Computed values

Within DFT (r2SCAN), the (1 0 0) monoclinic CaInO2Cl surface (C2/m) (film 5.4 angstroms in thickness) is found to have an ionization energy of 6.90 eV.
Within DFT (PBEsol), monoclinic Pd8Sn3Pb (Pm) is found to have an average distance from Sn to its 10 nearest neighbors of 2.782 Å and an average distance from Pb to its 10 nearest neighbors of 2.822 Å.
Within PBEsol+U, a Re atom occupying a Pb lattice site in tetragonal perovskite lead titanium oxide (1 of 8 replaced) is found to have a net μ_spin per cell of 3 Bohr magnetons and a largest atomic spin magnetic moment of 1.997 Bohr magnetons.
The (100) surface of Pd3Au (I4/mmm) (3.9 Å film) was studied in DFT (r2SCAN), where its γ_surf equals 1.64 J m⁻².